| formula | symmetry | functional | result |
|---|---|---|---|
| AgMg$_{7}$ | I4/mmm, tetragonal | r2SCAN | volume-normalised absorption cross-section of a small spherical particle in water over 400–700 nm 5.2 μm²/μm³; volume-normalised absorption cross-section of a small spherical particle in water over 700–1350 nm 1.2 μm²/μm³ |
| Al$_{4}$Au$_{3}$La | P4/mmm, tetragonal | r2SCAN | Drude plasma energy ħΩ_p 5.56 eV; Fermi velocity v$_{F}$ (rms) 7.26 ×10⁵ m/s; λ × ρ$_{0}$ 12.6 ×10⁻¹⁶ Ω m²; lowest plasma frequency ω$_{p}$ 3.72 eV; maximum plasma energy ħω_p 6.28 eV; electrical resistivity times electron mean free path (ρ·λ) for transport along the best axis 10.0 ×10⁻¹⁶ Ω m² |
| SrAsSe$_{2}$F | P4/nmm, tetragonal | r2SCAN+rVV10 shifted to the HSE06 gap | refractive index n (λ → ∞) 6.48; electronic dielectric constant 42.0; zero-frequency electronic birefringence Δn(0) 4.788; Δn at 589 nm 1.625; direct-transition absorption onset at α = 1 × 10⁴ cm⁻¹ 0.51 eV; calculated energy difference ΔE (absorption onset minus band gap) 0.00 eV |
| GaAg$_{2}$Sr | P6$_{3}$/mmc, hexagonal | r2SCAN | average volume of strontium atoms by Bader partitioning 21.4 Å³; average volume of silver atoms by Bader partitioning 26.0 Å³; average volume of gallium atoms by Bader partitioning 23.8 Å³ |
| Y$_{15}$GdO$_{24}$ | C2, monoclinic | r2SCAN | C44 74.6 GPa; C55 54.8 GPa; C66 73.2 GPa; C15 -0.1 GPa; C25 -0.1 GPa; C35 0.0 GPa |
| Ga$_{6}$NbHf | P4/mmm, tetragonal | r2SCAN | volume-normalised absorption cross-section of a small spherical particle in water over 400–700 nm 6.2 μm²/μm³; volume-normalised absorption cross-section of a small spherical particle in water over 700–1350 nm 3.2 μm²/μm³ |
| Mn$_{6}$TiSi$_{6}$ | P6/mmm, hexagonal | r2SCAN | modulus of elasticity in shear 131 GPa; modulus of elasticity in tension 313 GPa; Poisson's ratio (μ) 0.20; theoretical density 5.51 g/cc; bulk modulus 172 GPa; elastic anisotropy index Aᵁ 0.08 |
| SbOBr | C2/m | r2SCAN+rVV10 | m*$_{DOS}$,h 1.7 mₑ; N$_{v}$ at room temperature 5.6e+19 per cm³; ΔE(VB1–VB2) 0.31 eV |